With RPBE//r²SCAN+rVV10, we obtain for the reaction O-BCl2* + H → O-BCl* + HCl (ligand's removal by a hydrogen atom; following O-H* + BCl3 → O-BCl2* + HCl; the grafted B is bonded to one O of the surface) on silanol-terminated SiO2(101) in the α-cristobalite structure, αOH = 4.9 OH/nm² (single silanols only) (slab model with a 1.63 nm² lateral cell) (remark: not checked against measurements) an adsorption energy before reaction (negative if bound) of 0.07 eV, an E(separated products) − E(separated reactants) of 0.34 eV, a reaction energy ΔE, separated reactants → adsorbed products (before desorption) of 0.22 eV and a desorption energy of the volatile product of 0.13 eV.